Calculations on a Si dangling bond (backed by two N and one O) with B in place of the Si near the interface of Si2N2O on Si(001) (3.5 Å into the amorphous Si2N2O from interface 1) with HISS (remark: one site in one model; not checked against measurements) yield a passivation reaction energy (negative if exothermic) exchanging atoms with α-rhombohedral B and Si (Fermi level at mid-gap of Si) of -0.96 eV.